r2SCAN+rVV10 gives the band of the Si-H stretch of SiH bonded to three Si (5 modes per cell) at the reacting site before the step Si-H* + SiMe3(NMe2) → Si-SiMe3* + HNMe2 on Si(111):H with one H on every atop site (A<sub>cell</sub> = 1.2 nm²) a harmonic wavenumber (intensity-weighted mean) of 2151 cm-1, an anharmonic wavenumber (Morse estimate) of 2069 cm-1 and a harmonic wavenumber with D in place of H of 1547 cm-1.
r2SCAN+rVV10 predicts that the band of the symmetric C-H stretch of CH2 bonded to C and Si (mixed with the symmetric C-H stretch of CH2 bonded to two C; one mode per cell) at the reacting site after the step O-H* + Si(nPr)Cl3 → O-Si(nPr)Cl2* + HCl on a-SiO<sub>2</sub> terminated by OH at an areal density of 4.1 nm⁻² (A<sub>cell</sub> = 1.5 nm²) (remark: such values missed their lab check in r2SCAN+rVV10; one small patch, and a learned potential made the glass; the product may have lower forms) has a harmonic wavenumber of 2999 cm-1, an anharmonic wavenumber (Morse estimate) of 2870 cm-1 and a harmonic wavenumber with D in place of H of 2182 cm-1.
HSE06 at r2SCAN's lattice gives Si on Hf's site next to interstitial Cu in monoclinic HfO2 in P21/c (charge -1, C1 symmetry, local vibrational mode: the highest of 2, mainly a stretch of O-Si) (remark: its lab check passed, but had no case like this; may lie within the host's longitudinal optical band) a harmonic wavenumber of 865 cm-1.
r2SCAN+rVV10 gives the band of the antisymmetric N-H stretch of NH2 bonded to Hf and Si (mixed with the N-H stretch of weakly hydrogen-bonded NH bonded to two Si; one mode per cell) at the reacting site after the step N-H* + Hf(NEtMe)4 → N-Hf(NEtMe)3* + HNEtMe on β-Si<sub>3</sub>N<sub>4</sub>(0001) with 6.0 NH<sub>2</sub>/nm² and 6.0 NH/nm² (A<sub>cell</sub> = 1.5 nm²) (remark: such values missed their lab check in r2SCAN+rVV10; the product may have lower forms) a harmonic wavenumber of 3526 cm-1 and a harmonic wavenumber with D in place of H of 2592 cm-1.